Ga3BN2P2 (P-4m2) by MACE-MPA-0 (machine-learned potential) => shear modulus (VRH average) 51.74 GPa, aggregate Young's modulus Y (VRH) 130.9 GPa, single-crystal elastic constant C11 160.0 GPa, single-crystal elastic constant C12 35.56 GPa, single-crystal elastic constant C13 72.66 GPa, single-crystal elastic constant C33 160.9 GPa
Ga2Al3P4As (Imm2), at 8 GPa by HSE (remark: without LO-TO splitting) => top zone-centre optical mode 508 cm^-1